Computed values

## magnesium scandium platinum silicide MgScPt4Si2 in Amm2, No. 38, neutral vacancy on the Si sublattice (V_Si) (9-fold site), pure-element reservoirs, 24-atom supercell
r2SCAN results
formation energy: 2.1 eV

## Al2PAs in Pca21, neutral P vacancy, 32-atom cell
Hartree-Fock results
total spin moment per cell: 1 Bohr magnetons
maximum local spin moment: 0.221 Bohr magnetons

## In3Al5PAs7 in Pm, neutral In vacancy (site 2 of 3), 32-atom cell, from the pure elements
PET-OMat-S+D3(BJ) (machine-learned potential) results
formation energy: 3.2 eV

## barium bismuth oxide Ba6Bi3O2 in I4/mmm, No. 139, neutral interstitial O (O_i), pure-element reservoirs, 33-atom supercell
MACE-MPA-0 (machine-learned potential) results
formation energy: -2.4 eV